HfO2 (100) surface (Pca21, #29), d_slab = 7.8 Å; GGA-PBEsol (remark: doubtful: the cells may differ in a second way, such as a distortion that only some of them made, so their differences needn't come from the stated change); electron affinity 3.11 eV [lab value: HfO2 (phase not stated): electron affinity = 2.7 eV]